Simulation summary

Calculations on thermal atomic layer deposition of Ru on Ru(0001) from RuOF4 and B2H6, with RuOF4 dosed first (doses: 10 Pa for 2 s then 100 Pa for 10 s, with 5 s purges) with a mean-field microkinetic model on rev-vdW-DF2 (worse than guessing on published processes) (remark: this model missed its lab check; no growth of Ru, with solid B2O3 favoured; that may be false, as this functional puts deposition too far uphill; the outcome rests on a by-product's vapour pressure, which is very unsure) yield a net Ru GPC at 100 °C of 0.00 atoms/nm².